First-principles data

[PBEsol ΔSCF on r2SCAN+rVV10 geometries] Ir(111) surface with a 1/4 ML (2×2) oxygen overlayer in fcc hollow sites, surface Ir atom (bonded to 9 Ir, and to Si of the adsorbate; 1.2 Å below the adsorbate-free surface's top heavy atom) beside reacted SiH2I2 (split into HISi (on Ir and O), OH (with O from the slab, with no bond to the surface) and I (on Ir)), 0.98 nm⁻² coverage (remark: its lab check passed, but had no case like this; other products may be lower): binding energy E_b of the iridium 4f7/2 level with respect to the Fermi energy after calibration to one experimental line = 60.63 eV, Ir 4f7/2 relative binding energy (substrate line set to zero) = -0.18 eV
[RPBE on rescaled r2SCAN geometries] copper (No. 225), unsupported Ø 0.48 nm nanowire with [110] axial orientation, made, 4 atoms/cell, 300 K, I ∥ wire axis (remark: not checked against measurements): conductance in the ballistic limit = 3.00 G₀, specific ballistic conductance G_b/A = 1.22 ×10¹⁵ S/m², area-normalized ballistic conductance relative to bulk = 1.09, bulk-normalized conductivity (CRTA, same τ as bulk) = 1.11
[GGA-PBEsol] Na3Pt4Ge4 (No. 217), relaxed using the r2SCAN functional: Fermi velocity averaged over the Fermi surface = 6.50 ×10⁵ m/s
[r2SCAN-D4//ωB97X-D3(BJ)] gas-phase oxidative addition IrCp + SiH2Cl2 → Ir(SiH2Cl)CpCl (remark: the same calculation in ωB97M-V missed its lab check on transition metals' reaction enthalpies; strong spin-orbit coupling is left out): ΔH_r(T = 298 K) = -321.6 kJ mol⁻¹